rhombohedral thallium barium oxide Tl₂BaO₂ (space group R-3m) was studied in a learned potential, on slabs that it relaxed and DFT didn't, where its mean surface energy of the equilibrium shape, from slabs that a learned potential relaxed and DFT didn't equals 0.28 J/m², its share of the equilibrium shape on its main form of face, from slabs that a learned potential relaxed and DFT didn't equals 40 %, its flatness of the equilibrium shape, from slabs that a learned potential relaxed and DFT didn't equals 2.01, its elongation of the equilibrium shape, from slabs that a learned potential relaxed and DFT didn't equals 1 and its sphericity of the equilibrium shape, from slabs that a learned potential relaxed and DFT didn't equals 0.825.